First-principles data

## RbNdO2 [R-3m], (11-20) surface, 3.6 Å film
MS-B86bl results
largest single-site spin moment (m_max): 2.663 Bohr magnetons